Simulation summary

one nickel atom on free-standing monolayer 1H-WSe2 with one tungsten vacancy; RPBE on r2SCAN+rVV10 geometries (remark: not checked against measurements; the saddle is unconfirmed; assumes that the spin changes freely; leaving the opening costs more); through-sheet diffusion barrier from above, starting at the landing site 0.35 eV; crossing barrier from the lower face to the upper face, with the landed adatom as initial state 0.35 eV
clean Ru(0001), ordered monolayer of the phosphonic acid C11H26NO3P (R-PO(OH)2 → RPO3H* + ½ H2, R = 11-aminoundecyl), packing density 3.97 molecules/nm², 1 per supercell; optB88-vdW on rev-vdW-DF2 geometries (remark: this kind of calculation missed its lab check; such changes were mostly too negative; noisy by about 0.05 eV); work function shift relative to the uncoated surface -3.43 eV
otherwise H-covered Ge(001)-2×1, reaction BH3(g) → BH2* + H* (dissociative adsorption; BH2 goes to the Sn atom and H to the Ge atom) at the two atoms of one dimer (bare Ge and bare Sn), 2.56 nm² cell; transition-state theory on HSE06-D3(BJ)//r2SCAN+rVV10 (remark: r2SCAN+rVV10 missed its lab check on barriers); log10(k/s⁻¹) from the adsorbed state at 300 °C 11.4; log10(k/s⁻¹) from the adsorbed state at 400 °C 11.7; log10(k/s⁻¹) from the adsorbed state at 500 °C 11.8
the aqueous cleavage of the Si-O bond of Si(OH)3-OSiH3 (a cluster model of SiO2) by OH⁻, 3 further explicit waters, etchant at 1 mol/L, associative path; ωB97M-V/C-PCM//B3LYP-D4 (remark: this method missed its lab check; the change with temperature is unreliable); base-10 logarithm of the per-bond Eyring rate in s⁻¹ at 80 °C and an etchant concentration of 1 mol L⁻¹ 5.0
ionization of the monoanion [NbOF4(H2O)]⁻ to the dianion [NbOF4(OH)]²⁻ and H⁺ in aqueous media; DLPNO-CCSD(T)/CBS//B3LYP-D4 plus ωB97M-V/SMD solvation with no outer waters and a literature proton hydration energy (remark: the same calculation in ωB97M-V/SMD missed its lab check; the method's mean absolute error on like measurements is 4.4 log units); acidity constant pK_a at 25 °C 11.9
cyclo-CCH2CH2CHCCH2CH2CH adsorbed on Ir(111); rev-vdW-DF2 (remark: this method missed its lab check); formation energy referenced to gas-phase CH4 and H2 6.22 eV
amorphous indium gallium zinc oxide with an atomic ratio of In:Ga:Zn = 3:1:2, O atom (bonded to 2 In and 1 Ga; 2.91 Å from the defect) at interstitial H (charge -1; as H on metal; nearest metals Zn at 1.8 Å, In at 1.9 Å, In at 2.8 Å, Zn at 3.1 Å and Ga at 3.3 Å); LAK on r2SCAN geometries (remark: such values missed their lab check; a learned potential made the glass; usually not the lowest form at this charge); C_Q(¹⁷O) 4.95 MHz
Ti substituting for Ta in amorphous TaN, average over sites; DFT-r2SCAN (remark: not checked against measurements; a learned potential made the glass); site-substitution energy against elemental bulk Ti and Ta -1.19 eV
a-Si3N4 with 4.3 NH2/nm² and 4.3 NH/nm², reaction N-H* + Ru(EtCp)2 → N-Ru(EtCp)* + EtCpH (Ru(EtCp)2 = bis(ethylcyclopentadienyl)ruthenium) at a full inhibitor layer of hexafluoroacetylacetone (enol) (bound by Hhfac + NH2* → C5HO2F6* + NH3; 1.7 per nm²), less one molecule per cell,, 10 Pa gas pressure, 1.16 nm² cell; transition-state theory on optB88-vdW//r2SCAN+rVV10 (remark: not checked against measurements; its edge-sharing tetrahedra may be unusually reactive; one patch of a glass that a learned potential made; the slab has a lower form; with estimated vibrations); log10 of the site-normalised net rate (s⁻¹) at 150 °C, parallel reactions not considered -16.9; log10 of the site-normalised net rate (s⁻¹) at 250 °C, parallel reactions not considered -11.3; log10 of the site-normalised net rate (s⁻¹) at 350 °C, parallel reactions not considered -9.4
clean amorphous InGaZnO4 surface, C atom (in C6H18N3Si; bonded to 3 H and N; C-N 1.48 Å) of reacted SiH(NMe2)3 (split into C6H18N3Si (on O and Zn) and H (on Ga)), coverage = 0.86/nm2; r2SCAN+rVV10 (remark: one small patch, and a learned potential made the glass; other products may be lower); smallest bond length d(C–H) 1.09 Å; longest C–H bond 1.10 Å; height above the topmost non-hydrogen atom of the adsorbate-free surface 0.7 Å
cubic Y2O3 in Ia-3, F on O's site; DD-RSH-CAM (remark: a lower state may be missing; the carriers may be the host's own; a charge may not be stable; the host's gap may be too wide; this method missed its lab check); acceptor ionization energy (0/-) 6.71 eV; Ec − ε(0/-) 0.37 eV
sinoite (disilicon dinitride oxide), As-for-O substitution (As_O); DD-RSH-CAM (remark: the host's gap may be too wide; this method missed its lab check); acceptor ionization energy (0/-) 4.23 eV; Ec − ε(0/-) 3.87 eV
reaction Ni(Cp)* → Ni* + (Cp)* on Al/Ni-terminated NiAl(110) precovered with 12.8 Al per nm², surface cell area 0.94 nm²; RPBE//rev-vdW-DF2 (remark: the barrier may be too high, as the path starts above the reactants' lowest state; the saddle is mainly another motion than the bond's breaking; it binds differently on the clean surface); ETS(covered) − ETS(clean), both relative to the gas phase -1.91 eV
amorphous MgAl2O4 with one added Al atom, ensemble mean over amorphous models, lowest-energy site in each; DFT-r2SCAN (remark: not checked against measurements; a learned potential made the glass; an electronic state is unsure); ε(+/0) − Ev 4.09 eV
gas-phase dissociative electron attachment e⁻ + IrCp(CNMe) → IrCp⁻ + CNMe, CNMe: methyl isocyanide; ωB97M-V//ωB97X-D3(BJ) (remark: not checked against measurements; a ground state's spin is unsure); thermochemical onset at 0 K 1.70 eV
Al_ads on free-standing monolayer penta-PdSe2; dielectric-dependent range-separated hybrid r2SCAN; stable charge state at midgap Fermi level 0.00 e; maximum stable defect charge q_max 1 e; lowest thermodynamically stable charge state -1 e